Relaxed structures from a DFT study of an N vacancy near the interface of pseudomorphic Al0.5Ga0.5N on GaN(0001)

They can include metastable forms and reference structures, such as a clean host or a free molecule. Learned potentials proposed many of the starting structures, and made any amorphous part.

A periodic cell (Al40Ga120N159, charge -1), relaxed in r2SCAN:
319
Lattice="12.7344 0 0 0 11.0283 0 0 0 25.6158" pbc="T T T"
N 0.007 1.834 0.721
N 3.188 1.83 0.679
N 6.376 1.833 0.728
N 9.557 1.831 0.674
N 1.593 4.585 0.676
N 4.782 4.588 0.729
N 7.963 4.589 0.682
N 11.151 4.59 0.719
N 0.004 7.344 0.683
N 3.191 7.343 0.732
N 6.372 7.345 0.684
N 9.559 7.349 0.726
N 1.601 10.104 0.721
N 4.783 10.102 0.688
N 7.967 10.105 0.728
N 11.146 10.107 0.676
Ga 1.602 0.915 1.338
Ga 4.776 0.911 1.333
Ga 7.972 0.918 1.343
Ga 11.144 0.912 1.329
Ga 0.009 3.672 1.341
Ga 3.181 3.666 1.329
Ga 6.378 3.673 1.346
Ga 9.553 3.667 1.327
Ga 1.59 6.421 1.331
Ga 4.786 6.428 1.348
Ga 7.96 6.425 1.333
Ga 11.153 6.429 1.342
Ga 0.001 9.184 1.325
Ga 3.193 9.187 1.342
Ga 6.37 9.181 1.336
Ga 9.564 9.19 1.343
N 1.595 0.918 3.299
N 4.775 0.916 3.296
N 7.963 0.918 3.302
N 11.142 0.916 3.293
N 0.003 3.675 3.3
N 3.182 3.672 3.294
N 6.37 3.675 3.304
N 9.55 3.672 3.292
N 1.591 6.428 3.295
N 4.779 6.431 3.305
N 7.958 6.43 3.296
N 11.145 6.431 3.3
N -0.001 9.187 3.291
N 3.187 9.188 3.302
N 6.367 9.186 3.298
N 9.555 9.189 3.301
Ga 0.001 1.835 3.926
Ga 3.185 1.836 3.931
Ga 6.367 1.835 3.929
Ga 9.553 1.837 3.931
Ga 1.593 4.593 3.932
Ga 4.775 4.592 3.929
Ga 7.961 4.593 3.931
Ga 11.143 4.592 3.927
Ga 3.183 7.349 3.928
Ga 9.551 7.35 3.927
Ga 0.002 7.351 3.929
Ga 6.369 7.35 3.935
Ga 1.592 10.107 3.926
Ga 4.777 10.107 3.932
Ga 7.96 10.107 3.929
Ga 11.145 10.108 3.93
N 3.18 1.839 5.889
N 6.363 1.839 5.889
N 9.547 1.839 5.889
N 12.731 1.839 5.887
N 1.589 4.596 5.89
N 4.771 4.596 5.889
N 7.955 4.596 5.89
N 11.139 4.596 5.887
N 3.18 7.353 5.889
N 6.364 7.353 5.893
N 9.547 7.353 5.887
N 12.732 7.354 5.888
N 1.589 10.11 5.886
N 4.772 10.11 5.891
N 7.955 10.11 5.889
N 11.14 10.111 5.888
Ga 1.588 0.92 6.523
Ga 4.771 0.92 6.525
Ga 7.954 0.92 6.523
Ga 11.139 0.92 6.522
Ga 3.18 3.677 6.524
Ga 6.362 3.677 6.524
Ga 9.547 3.678 6.522
Ga 12.73 3.677 6.523
Ga 1.589 6.436 6.524
Ga 4.77 6.434 6.526
Ga 7.956 6.435 6.524
Ga 11.139 6.436 6.522
Ga 3.179 9.191 6.525
Ga 6.363 9.192 6.526
Ga 9.547 9.192 6.523
Ga 12.732 9.192 6.522
N 1.583 0.923 8.48
N 4.766 0.923 8.481
N 7.948 0.923 8.481
N 11.134 0.923 8.477
N 3.176 3.68 8.479
N 6.357 3.68 8.483
N 9.542 3.682 8.476
N 12.726 3.682 8.48
N 1.585 6.439 8.479
N 4.766 6.437 8.484
N 7.951 6.438 8.479
N 11.135 6.44 8.479
N 3.176 9.195 8.483
N 6.358 9.195 8.482
N 9.542 9.195 8.48
N 12.728 9.195 8.477
Ga 3.176 1.843 9.118
Ga 6.355 1.841 9.122
Ga 9.541 1.844 9.111
Ga 12.725 1.843 9.117
Ga 1.587 4.602 9.115
Ga 4.764 4.598 9.122
Ga 7.95 4.601 9.116
Ga 11.132 4.602 9.114
Ga 3.175 7.358 9.123
Ga 6.359 7.357 9.118
Ga 9.541 7.357 9.118
Ga 12.728 7.359 9.117
Ga 1.583 10.114 9.12
Ga 4.767 10.115 9.123
Ga 7.949 10.113 9.119
Ga 11.137 10.113 9.114
N 3.172 1.846 11.07
N 6.347 1.843 11.079
N 9.535 1.849 11.062
N 12.718 1.846 11.072
N 1.587 4.606 11.066
N 4.758 4.6 11.079
N 7.946 4.605 11.068
N 11.125 4.607 11.068
N 3.171 7.362 11.081
N 6.357 7.36 11.071
N 9.536 7.359 11.074
N 12.727 7.365 11.069
N 1.579 10.117 11.075
N 4.763 10.119 11.078
N 7.944 10.114 11.075
N 11.135 10.114 11.065
Ga 1.579 0.928 11.71
Ga 4.754 0.927 11.73
Ga 7.945 0.927 11.706
Ga 11.122 0.923 11.706
Ga 3.168 3.678 11.726
Ga 6.354 3.685 11.71
Ga 9.536 3.685 11.712
Ga 12.723 3.693 11.695
Ga 1.578 6.441 11.721
Ga 4.764 6.44 11.712
Ga 7.945 6.44 11.719
Ga 11.134 6.447 11.707
Ga 3.168 9.203 11.722
Ga 6.353 9.196 11.722
Ga 9.541 9.2 11.708
Ga 12.726 9.201 11.726
N 0.015 3.724 13.635
N 4.716 0.913 13.697
N 7.968 0.946 13.653
N 11.08 0.906 13.659
N 1.599 0.954 13.656
N 3.135 3.657 13.692
N 6.382 3.704 13.659
N 9.503 3.672 13.672
N 1.548 6.428 13.681
N 7.915 6.426 13.681
N 4.793 6.457 13.661
N 11.165 6.475 13.655
N 3.193 9.226 13.674
N 6.322 9.18 13.684
N 9.57 9.22 13.656
N 12.7 9.192 13.689
Ga 12.698 1.864 14.243
Al 3.147 1.839 14.303
Ga 6.349 1.847 14.284
Al 9.53 1.85 14.259
Al 1.577 4.607 14.268
Ga 4.757 4.599 14.29
Al 7.943 4.605 14.268
Ga 11.127 4.617 14.273
Ga 3.171 7.364 14.287
Al 6.353 7.359 14.273
Ga 9.541 7.367 14.283
Al 12.728 7.373 14.279
Ga 1.578 10.145 14.322
Al 4.761 10.117 14.278
Ga 7.949 10.12 14.283
Al 11.133 10.122 14.27
N 9.486 1.839 16.146
N 3.098 1.807 16.214
N 6.376 1.86 16.234
N 12.684 1.911 16.162
N 1.548 4.588 16.156
N 4.783 4.605 16.244
N 7.907 4.587 16.158
N 11.143 4.652 16.22
N 6.323 7.335 16.165
N 3.206 7.374 16.232
N 9.569 7.388 16.235
N 12.703 7.361 16.171
N 4.74 10.093 16.163
N 7.983 10.136 16.237
N 11.109 10.103 16.158
N 1.615 10.187 16.293
Ga 4.75 0.911 16.822
Al 7.949 0.932 16.805
Ga 11.102 0.933 16.8
Ga 3.148 3.662 16.837
Al 6.358 3.68 16.808
Ga 9.531 3.688 16.805
Al 12.707 3.72 16.794
Ga 1.58 6.437 16.819
Al 4.769 6.431 16.814
Ga 7.946 6.437 16.812
Al 11.143 6.469 16.811
Al 3.189 9.198 16.832
Ga 6.355 9.188 16.819
Al 9.559 9.211 16.809
Al 1.471 1.008 16.901
Ga 0.004 9.219 16.857
N 8.009 0.944 18.695
N 11.081 0.913 18.746
N 6.409 3.685 18.698
N 12.717 3.805 18.671
N 4.832 6.391 18.703
N 11.187 6.511 18.699
N 3.329 9.09 18.692
N 9.614 9.228 18.698
N 4.808 0.876 18.767
N 3.126 3.566 18.789
N 9.513 3.676 18.761
N 1.577 6.404 18.773
N 7.941 6.416 18.769
N 0.055 9.238 18.799
N 6.374 9.155 18.774
Ga 0.113 1.851 19.114
Ga 6.398 1.835 19.339
Al 9.559 1.849 19.33
Ga 4.77 4.541 19.341
Al 1.573 4.572 19.328
Al 7.953 4.595 19.335
Ga 11.136 4.646 19.333
Ga 3.218 7.306 19.348
Al 6.369 7.329 19.336
Al 0.035 7.396 19.337
Ga 9.568 7.381 19.337
Al 4.796 10.077 19.338
Ga 7.994 10.118 19.334
Al 11.191 10.134 19.33
Al 3.162 1.657 19.358
Ga 1.859 10.276 19.369
N 0.073 1.838 21.212
N 3.162 1.802 21.25
N 9.528 1.818 21.225
N 1.566 4.565 21.224
N 7.928 4.569 21.23
N 6.341 7.318 21.232
N 12.71 7.321 21.23
N 4.758 10.068 21.238
N 11.124 10.084 21.226
N 6.413 1.845 21.305
N 4.815 4.591 21.303
N 11.176 4.612 21.297
N 3.233 7.341 21.314
N 9.591 7.37 21.302
N 8.006 10.123 21.3
N 1.648 10.079 21.373
Al 1.603 0.89 21.848
Ga 11.175 0.921 21.816
Al 0.015 3.649 21.822
Ga 4.781 0.894 21.866
Al 7.982 0.916 21.864
Ga 3.177 3.653 21.856
Al 6.38 3.665 21.868
Ga 9.552 3.667 21.859
Ga 1.591 6.414 21.862
Al 4.793 6.413 21.869
Ga 7.963 6.422 21.864
Al 11.159 6.431 21.861
Ga 0.012 9.175 21.856
Al 3.207 9.162 21.886
Ga 6.377 9.174 21.864
Al 9.575 9.195 21.862
N 0.042 3.682 23.737
N 1.633 0.933 23.76
N 4.753 0.887 23.831
N 8.007 0.932 23.763
N 11.123 0.896 23.801
N 3.156 3.647 23.826
N 6.413 3.687 23.766
N 9.523 3.65 23.823
N 1.564 6.402 23.828
N 4.825 6.439 23.768
N 7.935 6.406 23.827
N 11.187 6.447 23.761
N 3.242 9.191 23.783
N 6.348 9.16 23.829
N 9.597 9.206 23.762
N 12.703 9.158 23.833
Ga 0.014 1.832 24.375
Al 3.186 1.826 24.389
Ga 6.383 1.831 24.387
Al 9.564 1.829 24.384
Al 1.592 4.58 24.385
Ga 4.786 4.584 24.388
Al 7.966 4.586 24.396
Ga 11.16 4.587 24.373
Al 0.005 7.344 24.395
Ga 3.198 7.337 24.392
Al 6.375 7.341 24.398
Ga 9.567 7.35 24.384
Ga 1.606 10.1 24.371
Al 4.787 10.096 24.402
Ga 7.976 10.104 24.387
Al 11.152 10.106 24.385

A periodic cell (Al40Ga120N159, charge -1), relaxed in r2SCAN:
319
Lattice="12.7344 0 0 0 11.0283 0 0 0 25.6158" pbc="T T T"
N 3.175 1.833 0.68
N 6.358 1.834 0.72
N 9.538 1.833 0.686
N 12.727 1.833 0.724
N 1.586 4.587 0.677
N 4.768 4.591 0.719
N 7.949 4.59 0.682
N 11.136 4.59 0.731
N 3.178 7.347 0.729
N 6.357 7.347 0.68
N 9.544 7.348 0.73
N 12.725 7.341 0.687
N 1.585 10.104 0.723
N 4.766 10.108 0.677
N 7.952 10.105 0.728
N 11.129 10.101 0.69
Ga 1.588 0.916 1.339
Ga 4.762 0.913 1.333
Ga 7.953 0.918 1.345
Ga 11.13 0.912 1.332
Ga 0 3.672 1.341
Ga 3.172 3.668 1.332
Ga 6.363 3.674 1.341
Ga 9.537 3.669 1.335
Ga 1.58 6.422 1.333
Ga 4.773 6.43 1.343
Ga 7.945 6.426 1.334
Ga 11.139 6.43 1.349
Ga 3.181 9.19 1.34
Ga 6.352 9.184 1.332
Ga 9.546 9.188 1.35
Ga 12.723 9.181 1.331
N 1.59 0.918 3.299
N 4.77 0.917 3.294
N 7.956 0.918 3.302
N 11.136 0.916 3.295
N 3.178 3.673 3.294
N 6.365 3.675 3.299
N 9.545 3.673 3.297
N 12.733 3.675 3.301
N 1.586 6.429 3.295
N 4.774 6.432 3.3
N 7.953 6.431 3.296
N 11.14 6.432 3.305
N 3.182 9.19 3.299
N 6.361 9.187 3.294
N 9.547 9.189 3.306
N 12.729 9.187 3.295
Ga 3.18 1.837 3.931
Ga 6.363 1.837 3.928
Ga 9.548 1.837 3.932
Ga 12.731 1.836 3.927
Ga 1.589 4.594 3.932
Ga 4.771 4.593 3.928
Ga 7.956 4.594 3.932
Ga 11.139 4.593 3.929
Ga 9.546 7.35 3.932
Ga 3.179 7.35 3.926
Ga 6.364 7.351 3.932
Ga 12.732 7.351 3.932
Ga 1.587 10.107 3.926
Ga 4.772 10.108 3.931
Ga 7.954 10.107 3.929
Ga 11.14 10.108 3.932
N 0 1.839 5.886
N 3.185 1.84 5.888
N 6.368 1.84 5.887
N 9.552 1.84 5.889
N 1.593 4.597 5.889
N 4.776 4.597 5.887
N 7.961 4.597 5.889
N 11.143 4.596 5.888
N 0 7.354 5.89
N 3.184 7.354 5.885
N 6.369 7.354 5.889
N 9.551 7.353 5.89
N 1.591 10.11 5.886
N 4.776 10.111 5.888
N 7.96 10.11 5.888
N 11.143 10.11 5.89
Ga 1.592 0.92 6.522
Ga 4.777 0.921 6.522
Ga 7.961 0.92 6.523
Ga 11.144 0.92 6.524
Ga 0 3.677 6.522
Ga 3.185 3.679 6.522
Ga 6.368 3.678 6.522
Ga 9.553 3.678 6.524
Ga 1.593 6.436 6.523
Ga 4.775 6.436 6.522
Ga 7.96 6.435 6.525
Ga 11.144 6.434 6.526
Ga 0.001 9.192 6.524
Ga 3.183 9.191 6.521
Ga 6.369 9.192 6.523
Ga 9.552 9.192 6.526
N 1.597 0.923 8.479
N 4.782 0.923 8.476
N 7.967 0.923 8.48
N 11.148 0.922 8.478
N 0.003 3.68 8.478
N 3.189 3.683 8.477
N 6.373 3.682 8.477
N 9.557 3.68 8.479
N 1.596 6.44 8.478
N 4.779 6.441 8.479
N 7.964 6.438 8.48
N 11.148 6.437 8.484
N 0.004 9.194 8.479
N 3.186 9.194 8.477
N 6.373 9.194 8.477
N 9.556 9.194 8.483
Ga 0.004 1.842 9.117
Ga 3.191 1.844 9.111
Ga 6.375 1.843 9.112
Ga 9.56 1.843 9.118
Ga 1.595 4.603 9.112
Ga 4.782 4.603 9.113
Ga 7.967 4.601 9.117
Ga 11.148 4.599 9.121
Ga 0.006 7.359 9.121
Ga 3.186 7.358 9.12
Ga 6.373 7.358 9.117
Ga 9.556 7.356 9.122
Ga 1.595 10.113 9.117
Ga 4.78 10.111 9.111
Ga 7.963 10.113 9.119
Ga 11.15 10.114 9.12
N 0.007 1.844 11.07
N 3.198 1.85 11.062
N 6.382 1.847 11.065
N 9.567 1.846 11.071
N 1.597 4.608 11.062
N 4.787 4.609 11.066
N 7.974 4.604 11.069
N 11.152 4.6 11.077
N 0.009 7.363 11.075
N 3.187 7.362 11.076
N 6.379 7.361 11.069
N 9.558 7.356 11.078
N 1.597 10.115 11.07
N 4.784 10.111 11.061
N 7.966 10.114 11.075
N 11.155 10.117 11.074
Ga 1.603 0.927 11.7
Ga 4.793 0.921 11.697
Ga 7.974 0.927 11.706
Ga 11.156 0.926 11.725
Ga 0.013 3.68 11.713
Ga 3.191 3.695 11.697
Ga 6.378 3.687 11.703
Ga 9.561 3.682 11.721
Ga 1.598 6.441 11.723
Ga 4.783 6.447 11.71
Ga 7.966 6.44 11.72
Ga 11.154 6.439 11.714
Ga 0.01 9.199 11.729
Ga 3.189 9.202 11.714
Ga 6.373 9.197 11.719
Ga 9.562 9.197 11.711
N 4.778 0.903 13.646
N 1.648 0.954 13.641
N 3.167 3.693 13.647
N 8.011 0.946 13.653
N 11.135 0.909 13.687
N 0.049 3.694 13.662
N 6.412 3.709 13.651
N 9.536 3.667 13.683
N 1.571 6.428 13.685
N 7.937 6.425 13.683
N 4.813 6.475 13.659
N 11.187 6.454 13.664
N 3.216 9.229 13.664
N 6.345 9.183 13.681
N 9.593 9.214 13.66
N 12.72 9.187 13.692
Al 3.225 1.867 14.197
Ga 0.037 1.837 14.308
Al 9.572 1.845 14.269
Ga 6.387 1.85 14.273
Al 1.604 4.605 14.27
Ga 4.789 4.616 14.276
Al 7.974 4.604 14.268
Ga 11.167 4.594 14.296
Al 0.012 7.363 14.276
Ga 3.189 7.377 14.296
Al 6.376 7.366 14.27
Ga 9.566 7.357 14.287
Ga 1.603 10.148 14.315
Al 4.781 10.122 14.268
Ga 7.971 10.119 14.282
Al 11.154 10.116 14.275
N 3.264 1.891 16.043
N 9.54 1.822 16.156
N 6.432 1.874 16.223
N 1.569 4.58 16.163
N 7.946 4.586 16.159
N 4.831 4.653 16.227
N 12.707 7.338 16.163
N 6.343 7.352 16.162
N 9.592 7.365 16.242
N 4.739 10.105 16.162
N 7.994 10.132 16.237
N 11.109 10.088 16.16
N 0.082 1.835 16.264
N 11.202 4.596 16.252
N 3.207 7.407 16.255
N 1.621 10.193 16.275
Ga 4.794 0.939 16.789
Al 7.983 0.93 16.804
Ga 11.159 0.911 16.818
Al 0.038 3.641 16.846
Ga 3.205 3.695 16.792
Al 6.385 3.697 16.797
Ga 9.559 3.669 16.814
Ga 1.585 6.432 16.818
Ga 7.954 6.436 16.811
Al 11.161 6.423 16.815
Al 4.779 6.47 16.809
Al 3.162 9.245 16.846
Ga 6.354 9.203 16.813
Al 9.558 9.191 16.81
Ga 12.732 9.198 16.824
Al 1.765 1.037 16.887
N 4.79 0.914 18.745
N 7.984 0.938 18.696
N 0.068 3.569 18.736
N 3.195 3.723 18.748
N 6.407 3.716 18.691
N 11.166 6.389 18.707
N 4.79 6.505 18.701
N 9.547 9.183 18.702
N 3.113 9.298 18.738
N 11.029 0.861 18.754
N 9.511 3.644 18.771
N 1.543 6.393 18.774
N 7.911 6.415 18.769
N 12.614 9.084 18.757
N 6.301 9.184 18.769
Al 3.165 1.85 19.15
Al 9.53 1.824 19.338
Ga 6.379 1.857 19.332
Ga 11.178 4.52 19.342
Al 1.588 4.555 19.332
Ga 4.793 4.641 19.332
Al 7.957 4.594 19.335
Ga 9.556 7.33 19.336
Al 12.706 7.306 19.341
Ga 3.143 7.407 19.337
Al 6.349 7.368 19.337
Al 4.722 10.131 19.332
Ga 7.942 10.114 19.333
Al 11.103 10.079 19.334
Ga 0.067 1.54 19.39
Ga 1.357 10.266 19.409
N 3.096 1.79 21.124
N 9.493 1.807 21.235
N 1.544 4.562 21.229
N 7.915 4.569 21.23
N 6.319 7.329 21.232
N 12.68 7.307 21.238
N 4.719 10.083 21.228
N 11.083 10.071 21.236
N 6.379 1.856 21.299
N 4.799 4.608 21.298
N 11.16 4.595 21.307
N 3.201 7.36 21.302
N 9.569 7.357 21.303
N 7.971 10.121 21.3
N 12.729 1.846 21.366
N 1.597 10.084 21.383
Ga 4.725 0.917 21.822
Ga 3.158 3.639 21.821
Al 1.568 0.898 21.859
Al 7.941 0.915 21.866
Ga 11.108 0.898 21.878
Al 6.36 3.675 21.863
Ga 9.531 3.658 21.866
Al 12.725 3.662 21.864
Ga 1.572 6.413 21.862
Al 4.764 6.429 21.862
Ga 7.936 6.422 21.864
Al 11.131 6.415 21.867
Al 3.169 9.178 21.869
Ga 6.337 9.186 21.86
Al 9.535 9.181 21.866
Ga 12.697 9.158 21.884
N 1.623 0.935 23.766
N 4.721 0.897 23.801
N 7.979 0.932 23.764
N 11.088 0.885 23.842
N 3.14 3.641 23.801
N 9.504 3.647 23.83
N 0.025 3.695 23.77
N 6.394 3.692 23.761
N 1.548 6.405 23.828
N 4.8 6.446 23.761
N 7.912 6.406 23.827
N 11.164 6.443 23.767
N 3.216 9.198 23.772
N 6.32 9.165 23.825
N 9.569 9.201 23.766
N 12.677 9.155 23.846
Al 3.169 1.83 24.393
Ga 6.353 1.834 24.376
Al 9.533 1.828 24.401
Ga 12.729 1.833 24.377
Al 1.583 4.583 24.387
Ga 4.766 4.588 24.374
Al 7.945 4.587 24.397
Ga 11.137 4.588 24.39
Ga 3.179 7.347 24.388
Al 6.351 7.345 24.394
Ga 9.543 7.346 24.389
Al 12.719 7.337 24.401
Ga 1.586 10.102 24.375
Al 4.76 10.106 24.389
Ga 7.95 10.105 24.388
Al 11.123 10.096 24.406

A periodic cell (Al40Ga120N159, charge +2, net moment 1 μB), relaxed in r2SCAN:
319
Lattice="12.7344 0 0 0 11.0283 0 0 0 25.6158" pbc="T T T"
N 0.003 1.839 0.729
N 3.18 1.837 0.683
N 6.368 1.839 0.73
N 9.549 1.837 0.684
N 1.59 4.595 0.686
N 4.776 4.596 0.73
N 7.957 4.594 0.682
N 11.145 4.596 0.729
N 3.184 7.354 0.73
N 6.365 7.352 0.682
N 9.553 7.353 0.728
N 12.733 7.352 0.684
N 1.593 10.112 0.729
N 4.773 10.109 0.685
N 7.96 10.11 0.729
N 11.141 10.109 0.685
Ga 4.769 0.916 1.349
Ga 11.136 0.916 1.349
Ga 3.178 3.673 1.349
Ga 9.544 3.673 1.347
Ga 7.953 6.43 1.345
Ga 6.362 9.187 1.347
Ga 12.728 9.187 1.349
Ga 1.597 0.923 1.363
Ga 7.964 0.922 1.36
Ga 0.005 3.68 1.361
Ga 6.373 3.68 1.36
Ga 1.586 6.431 1.35
Ga 4.781 6.437 1.36
Ga 11.147 6.437 1.359
Ga 3.189 9.194 1.361
Ga 9.555 9.193 1.359
N 1.593 0.92 3.31
N 4.772 0.918 3.301
N 7.96 0.92 3.308
N 11.141 0.918 3.301
N 0.001 3.676 3.309
N 3.181 3.674 3.301
N 6.368 3.677 3.308
N 9.548 3.675 3.3
N 1.589 6.432 3.302
N 4.776 6.434 3.308
N 7.956 6.432 3.298
N 11.144 6.434 3.308
N 3.184 9.192 3.309
N 6.364 9.19 3.3
N 9.552 9.191 3.307
N 12.732 9.19 3.301
Ga 3.184 1.838 3.943
Ga 6.365 1.838 3.938
Ga 9.551 1.839 3.941
Ga 12.733 1.837 3.94
Ga 1.592 4.595 3.943
Ga 4.774 4.595 3.938
Ga 7.959 4.596 3.94
Ga 11.141 4.594 3.938
Ga 0 7.353 3.942
Ga 3.182 7.352 3.939
Ga 6.368 7.353 3.94
Ga 9.549 7.352 3.936
Ga 1.59 10.109 3.94
Ga 4.775 10.11 3.942
Ga 7.957 10.109 3.937
Ga 11.143 10.11 3.942
N -0.001 1.837 5.897
N 3.182 1.838 5.899
N 6.365 1.837 5.894
N 9.551 1.838 5.896
N 1.591 4.594 5.898
N 4.773 4.594 5.895
N 7.958 4.595 5.894
N 11.142 4.594 5.894
N -0.001 7.353 5.897
N 3.182 7.353 5.895
N 6.366 7.352 5.894
N 9.549 7.352 5.892
N 1.59 10.11 5.897
N 4.774 10.11 5.898
N 7.957 10.109 5.893
N 11.142 10.11 5.898
Ga 1.59 0.919 6.529
Ga 4.774 0.919 6.527
Ga 7.957 0.918 6.523
Ga 11.142 0.919 6.527
Ga 3.183 3.675 6.527
Ga 6.366 3.676 6.523
Ga 9.549 3.676 6.523
Ga 12.732 3.675 6.527
Ga 1.591 6.433 6.524
Ga 4.774 6.433 6.524
Ga 7.958 6.433 6.523
Ga 11.14 6.433 6.523
Ga 0 9.191 6.527
Ga 3.181 9.19 6.527
Ga 6.367 9.19 6.524
Ga 9.549 9.189 6.523
N 1.59 0.918 8.494
N 4.772 0.92 8.488
N 7.957 0.918 8.484
N 11.142 0.92 8.488
N 3.182 3.673 8.489
N 6.366 3.676 8.484
N 9.548 3.676 8.482
N 12.732 3.673 8.491
N 1.59 6.432 8.483
N 4.774 6.433 8.485
N 7.957 6.433 8.482
N 11.14 6.433 8.484
N 0 9.191 8.489
N 3.18 9.191 8.491
N 6.366 9.19 8.482
N 9.548 9.189 8.484
Ga 3.182 1.837 9.115
Ga 6.366 1.838 9.109
Ga 9.548 1.84 9.105
Ga 12.732 1.836 9.117
Ga 1.591 4.596 9.107
Ga 4.775 4.595 9.109
Ga 7.958 4.596 9.107
Ga 11.137 4.595 9.108
Ga 3.181 7.349 9.109
Ga 12.733 7.35 9.106
Ga 6.367 7.352 9.107
Ga 9.547 7.351 9.109
Ga 1.589 10.109 9.117
Ga 4.777 10.109 9.106
Ga 7.956 10.108 9.109
Ga 11.139 10.108 9.105
N 3.181 1.837 11.09
N 6.364 1.838 11.074
N 9.548 1.84 11.068
N 12.733 1.834 11.095
N 1.593 4.598 11.07
N 4.774 4.594 11.075
N 7.959 4.596 11.069
N 11.136 4.594 11.073
N -0.001 7.35 11.069
N 3.18 7.348 11.075
N 9.545 7.35 11.074
N 6.368 7.353 11.069
N 1.587 10.11 11.095
N 4.778 10.109 11.069
N 7.954 10.108 11.074
N 11.139 10.108 11.069
Ga 1.592 0.92 11.705
Ga 4.781 0.914 11.696
Ga 7.958 0.918 11.689
Ga 11.128 0.913 11.691
Ga 3.182 3.683 11.696
Ga 6.369 3.677 11.691
Ga 9.544 3.675 11.701
Ga 12.732 3.686 11.683
Ga 1.588 6.433 11.701
Ga 4.778 6.434 11.69
Ga 7.955 6.431 11.702
Ga 11.138 6.433 11.69
Ga 3.192 9.185 11.683
Ga 6.367 9.186 11.701
Ga 9.546 9.188 11.69
Ga 12.721 9.182 11.691
N 0.027 3.706 13.65
N 3.222 9.2 13.65
N 1.621 0.936 13.73
N 4.753 0.899 13.675
N 7.988 0.935 13.652
N 11.097 0.896 13.672
N 3.155 3.668 13.675
N 6.399 3.694 13.653
N 9.517 3.657 13.677
N 1.559 6.416 13.678
N 7.926 6.415 13.676
N 4.809 6.452 13.653
N 11.168 6.451 13.652
N 6.335 9.172 13.676
N 9.578 9.207 13.652
N 12.691 9.162 13.672
Al 9.539 1.84 14.246
Al 3.222 1.86 14.211
Ga 12.687 1.863 14.207
Al 1.592 4.6 14.245
Al 7.959 4.598 14.249
Al 12.727 7.341 14.246
Al 6.37 7.353 14.248
Ga 1.589 10.056 14.207
Al 4.782 10.107 14.245
Al 11.132 10.104 14.243
Ga 6.376 1.842 14.256
Ga 4.786 4.603 14.257
Ga 11.131 4.602 14.258
Ga 3.188 7.343 14.258
Ga 9.546 7.352 14.259
Ga 7.957 10.108 14.258
N 3.169 1.831 16.147
N 9.516 1.819 16.149
N 6.334 7.335 16.15
N 11.107 10.089 16.149
N 0.01 1.86 16.218
N 6.396 1.856 16.226
N 1.559 4.574 16.152
N 4.806 4.614 16.227
N 7.926 4.576 16.151
N 11.173 4.609 16.227
N 12.7 7.33 16.151
N 3.211 7.371 16.228
N 9.579 7.368 16.225
N 1.615 10.107 16.219
N 4.739 10.092 16.151
N 7.987 10.126 16.225
Al 1.585 0.916 16.35
Ga 4.785 0.907 16.777
Al 7.962 0.918 16.779
Ga 11.115 0.905 16.776
Al 0.003 3.687 16.776
Ga 3.18 3.692 16.777
Al 6.375 3.681 16.783
Ga 9.539 3.673 16.787
Ga 1.583 6.431 16.787
Al 4.783 6.441 16.779
Ga 7.95 6.429 16.79
Al 11.139 6.433 16.781
Al 3.195 9.19 16.776
Ga 6.364 9.183 16.789
Al 9.546 9.187 16.785
Ga 12.707 9.174 16.776
N 4.75 0.9 18.745
N 7.996 0.933 18.678
N 11.104 0.894 18.744
N 0.043 3.687 18.678
N 3.156 3.667 18.745
N 6.403 3.698 18.683
N 11.174 6.449 18.679
N 4.811 6.465 18.679
N 3.213 9.222 18.678
N 9.586 9.21 18.682
N 12.693 9.165 18.744
N 9.518 3.655 18.753
N 1.558 6.41 18.753
N 7.925 6.417 18.753
N 6.329 9.177 18.752
Al 9.523 1.84 19.33
Ga 6.413 1.852 19.333
Al 1.589 4.596 19.337
Ga 4.815 4.631 19.333
Al 7.957 4.6 19.328
Ga 11.125 4.614 19.334
Ga 3.196 7.333 19.335
Al 12.719 7.322 19.331
Al 6.369 7.358 19.329
Ga 9.55 7.357 19.331
Al 4.779 10.106 19.337
Ga 7.965 10.108 19.331
Al 11.124 10.098 19.335
Ga 12.589 1.919 19.385
Al 3.389 1.958 19.407
Ga 1.588 9.941 19.386
N 3.15 1.82 21.22
N 9.517 1.816 21.215
N 1.557 4.577 21.218
N 7.924 4.573 21.216
N 6.331 7.332 21.216
N 12.698 7.334 21.215
N 4.74 10.09 21.218
N 11.105 10.088 21.217
N 0.032 1.856 21.286
N 6.397 1.856 21.285
N 4.805 4.614 21.285
N 11.176 4.612 21.285
N 3.214 7.374 21.285
N 9.582 7.369 21.286
N 1.622 10.129 21.286
N 7.99 10.128 21.287
Al 1.598 0.923 21.867
Ga 4.788 0.898 21.89
Al 7.965 0.918 21.873
Ga 11.113 0.899 21.886
Al 0.006 3.699 21.883
Ga 3.172 3.699 21.891
Al 6.376 3.681 21.873
Ga 9.538 3.672 21.873
Ga 1.581 6.435 21.876
Al 4.785 6.441 21.873
Ga 7.949 6.427 21.87
Al 11.142 6.437 21.872
Al 3.207 9.187 21.883
Ga 6.365 9.18 21.872
Al 9.548 9.188 21.871
Ga 12.701 9.175 21.887
N 1.629 0.941 23.747
N 4.741 0.9 23.825
N 7.995 0.941 23.758
N 11.11 0.899 23.823
N 0.037 3.696 23.76
N 3.149 3.657 23.825
N 6.402 3.697 23.758
N 9.517 3.656 23.82
N 1.557 6.413 23.821
N 7.924 6.414 23.819
N 4.81 6.455 23.758
N 11.18 6.454 23.757
N 3.218 9.213 23.76
N 6.332 9.171 23.82
N 9.587 9.212 23.757
N 12.701 9.171 23.823
Ga 0.006 1.841 24.406
Al 3.18 1.836 24.412
Ga 6.377 1.845 24.406
Al 9.545 1.839 24.411
Al 1.587 4.595 24.415
Ga 4.785 4.601 24.406
Al 7.956 4.595 24.407
Ga 11.145 4.6 24.404
Al 12.73 7.348 24.412
Ga 3.189 7.354 24.406
Al 6.365 7.351 24.408
Ga 9.555 7.355 24.401
Ga 1.597 10.114 24.406
Al 4.774 10.105 24.414
Ga 7.964 10.112 24.402
Al 11.136 10.106 24.414
